DFT results

Within PBE0-D3(BJ)//ωB97X-D3(BJ), Al(CH₃)₂Cl + SiH₂ → Al(SiH₂Cl)(CH₃)₂ (insertion, gas phase) is found to have a molar reaction enthalpy Δ_rH at T = 298 K of -165.2 kJ mol⁻¹.
Within CCSD(T)//PBE0-D3(BJ), the gas-phase reaction BH2(NiPr2) → BH2(NHiPr) + propene (remark: not checked against measurements) is found to have a ΔH(298 K) of reaction of 67.9 kJ mol⁻¹.
Within rev-vdW-DF2//PBE0-D3(BJ), the gas-phase reaction SiH3Cl → SiH3 + Cl (remark: not checked against measurements) is found to have an enthalpy change for the reaction at 298 K of 442.8 kJ mol⁻¹.
Within r²SCAN-D4//ωB97X-D3(BJ), the abstraction reaction SiH₂(CH₃)₂ + OH → SiH₂(CH₂)(CH₃) + H₂O in the gas phase is found to have a molar reaction enthalpy Δ_rH at T = 298 K of -72.9 kJ mol⁻¹.
the gas-phase reaction Al(CH3CH(CH2)CH3)Cl2 → Al(CH3CH(CH2)CH3)Cl + Cl was studied in PBE0-D3(BJ) (remark: not checked against measurements), where its enthalpy change for the reaction at 298 K equals 482.2 kJ mol⁻¹ and its entropy change on reaction at a temperature of 298 K and a pressure of 1 bar equals 129 J/(mol K).
Within CCSD(T)//PBE0-D3(BJ), the gas-phase reaction AlH2(nPr) → AlH3 + propene (remark: not checked against measurements) is found to have a ΔH(298 K) of reaction of 106.0 kJ mol⁻¹.
Within CCSD(T)//PBE0-D3(BJ), the gas-phase reaction Al(dmap)Cl2 → Al(CH3N(CH2)CH3)Cl2 + CH3CHO (dmap: 1-dimethylamino-2-propoxide) (remark: not checked against measurements) is found to have an enthalpy change for the reaction at 298 K of 276.7 kJ mol⁻¹.
Within PBE0-D3(BJ), the gas-phase reaction La(hfac)3 + H2O → La(OH)(hfac)2 + Hhfac (hfac: hexafluoroacetylacetonato) (remark: not checked against measurements) is found to have a ΔH(298 K) of reaction of 89.8 kJ mol⁻¹ and a reaction entropy at a temperature of 298 K and a pressure of 1 bar of 54 J/(mol K).
the gas-phase ligand exchange Mo(CH2CHCH2)Cp(CO)2 + Al(CH3)3 → Mo(CH2CHCH2)(CH3)(CO)2 + Al(CH3)2Cp was studied in PW6B95-D3(BJ)//ωB97X-D3(BJ) (remark: not checked against measurements), where its molar reaction enthalpy Δ_rH at T = 298 K equals 210.9 kJ mol⁻¹.
the gas-phase reaction Ga(acac) + H2O → Ga(OH) + Hacac (acac: acetylacetonato) was studied in ωB97M-V//PBE0-D3(BJ) (remark: not checked against measurements), where its ΔH(298 K) of reaction equals 52.7 kJ mol⁻¹, its ΔG_rxn at 298 K and 1 bar equals 44 kJ mol⁻¹, its ΔG_rxn at 500 K and 1 bar equals 38 kJ mol⁻¹ and its ΔG_rxn at 700 K and 1 bar equals 33 kJ mol⁻¹.
Within ωB97M(2)//PBE0-D3(BJ), the gas-phase reaction Zn(C2H5)Cl → ZnCl + C2H5 (remark: not checked against measurements) is found to have an enthalpy change for the reaction at 298 K of 294.6 kJ mol⁻¹.
the gas-phase reaction Rh(MeCp)(chd) → Rh(MeCp) + chd (chd: 1,3-cyclohexadiene) was studied in rev-vdW-DF2//PBE0-D3(BJ) (remark: not checked against measurements), where its enthalpy change for the reaction at 298 K equals 357.3 kJ mol⁻¹.
Within PBE0-D3(BJ)//ωB97X-D3(BJ), the gas-phase reaction MoOCl4 + SiF(OH)(OSiH3)2 → MoO(OSiF(OSiH3)2)Cl3 + HCl (second reactant: a molecular model of a silanol beside a fluoride; surface modeled: silica) (remark: not checked against measurements) is found to have a molar reaction enthalpy Δ_rH at T = 298 K of -16.1 kJ mol⁻¹.
Within CCSD(T)//PBE0-D3(BJ), the gas-phase reaction AlH(CH3)I → AlHI + CH3 (remark: not checked against measurements) is found to have an enthalpy change for the reaction at 298 K of 338.5 kJ mol⁻¹.
Within ωB97M-V//PBE0-D3(BJ), the gas-phase reaction Si(iPr)(OMe)3 → SiH(OMe)3 + propene (remark: not checked against measurements) is found to have a ΔH(298 K) of reaction of 123.7 kJ mol⁻¹, a ΔG_rxn at 298 K and 1 bar of 70 kJ mol⁻¹, a ΔG_rxn at 500 K and 1 bar of 32 kJ mol⁻¹ and a ΔG_rxn at 700 K and 1 bar of -5 kJ mol⁻¹.
the gas-phase reaction SiH3(NsBu2) + H2O → SiH2(NsBu2)(OH) + H2 was studied in PBE0-D3(BJ), where its ΔH(298 K) of reaction equals -89.4 kJ mol⁻¹ and its reaction entropy at a temperature of 298 K and a pressure of 1 bar equals -44 J/(mol K).
Within ωB97M-V//ωB97X-D3(BJ) (ωB97X-V for some structures), the gas-phase reaction MoO2Br2 + Si(NH2)4 → MoO(OSi(NH2)3)(NH2)Br2 (second reactant: a molecular model of an amino group; surface modeled: silicon nitride) (remark: not checked against measurements; the new group bends back onto the metal, which a surface may not allow) is found to have a molar reaction enthalpy Δ_rH at T = 298 K of -67.4 kJ mol⁻¹, a Gibbs free energy of the products relative to the reactants at 100 °C and 1 bar of -2.6 kJ mol⁻¹, a Gibbs free energy of the products relative to the reactants at 200 °C and 1 bar of 15.5 kJ mol⁻¹, a Gibbs free energy of the products relative to the reactants at 300 °C and 1 bar of 33.5 kJ mol⁻¹ and a Gibbs free energy of the products relative to the reactants at 400 °C and 1 bar of 51.4 kJ mol⁻¹.
Within CCSD(T)//ωB97X-D3(BJ), gas-phase ligand exchange between NbF₅ and SiH₂I₂ to form NbF₄I and SiH₂FI (remark: not checked against measurements) is found to have a molar reaction enthalpy Δ_rH at T = 298 K of -18.4 kJ mol⁻¹.
the gas-phase reaction CHF3 → CHF2 + F was studied in r²SCAN+rVV10//PBE0-D3(BJ) (remark: not checked against measurements), where its enthalpy change for the reaction at 298 K equals 517.2 kJ mol⁻¹.
Within ωB97M-V//ωB97X-D3(BJ), the gas-phase reaction CH3CH2SH + cyclo[OSiH2OSiH2OSiH2] → CH3CH2SSiH2OSiH2OSiH2OH (second reactant: a molecular model of a siloxane ring of three Si; surface modeled: silica) (remark: not checked against measurements) is found to have a molar reaction enthalpy Δ_rH at T = 298 K of 23.5 kJ mol⁻¹, a Gibbs free energy of the products relative to the reactants at 100 °C and 1 bar of 80.1 kJ mol⁻¹, a Gibbs free energy of the products relative to the reactants at 200 °C and 1 bar of 96.0 kJ mol⁻¹, a Gibbs free energy of the products relative to the reactants at 300 °C and 1 bar of 111.9 kJ mol⁻¹ and a Gibbs free energy of the products relative to the reactants at 400 °C and 1 bar of 127.7 kJ mol⁻¹.
Within PW6B95-D3(BJ)//ωB97X-D3(BJ), the gas-phase reaction HCl + cyclo[OSiH2OSiH2] → HOSiH2OSiH2Cl (second reactant: a molecular model of a siloxane ring of two Si; surface modeled: silica) (remark: not checked against measurements) is found to have a molar reaction enthalpy Δ_rH at T = 298 K of -115.1 kJ mol⁻¹.
gas-phase ligand exchange between RuCl₄ and BH₃ to form RuHCl₃ and BH₂Cl was studied in PBE0-D3(BJ)//ωB97X-D3(BJ) (remark: not checked against measurements; a ground state's spin is unsure), where its molar reaction enthalpy Δ_rH at T = 298 K equals -82.4 kJ mol⁻¹.
the gas-phase reaction Sb(NMe2)3 → SbH(NMe2)2 + MeN=CH2 was studied in ωB97M(2)//PBE0-D3(BJ) (remark: not checked against measurements), where its ΔH(298 K) of reaction equals 111.3 kJ mol⁻¹.
Within PW6B95-D3(BJ)//ωB97X-D3(BJ), the gas-phase reaction MoO2Br2 + Si(OH)(NH2)3 → MoO(OSi(NH2)3)(OH)Br2 (second reactant: a molecular model of a silanol on nitride; surface modeled: silicon nitride) (remark: not checked against measurements; the new group bends back onto the metal, which a surface may not allow) is found to have a molar reaction enthalpy Δ_rH at T = 298 K of -54.4 kJ mol⁻¹.